Computed values

[DD-RSH-CAM with spin-orbit coupling] Al5As3Se3 (Cm, No. 8): calculated excess of the least direct gap over the band gap by DD-RSH-CAM = 0.11 eV
[DD-RSH-CAM] Al2MgO4 (Imma, No. 74): calculated excess of the least direct gap over the band gap by DD-RSH-CAM = 0.00 eV
[DD-RSH-CAM with spin-orbit coupling] AlCaFO4Sr2 (Fmmm, No. 69): calculated excess of the least direct gap over the band gap by DD-RSH-CAM = 0.43 eV
[DD-RSH-CAM with spin-orbit coupling] Ge2Lu2O7 (C2/m, No. 12): calculated excess of the least direct gap over the band gap by DD-RSH-CAM = 0.00 eV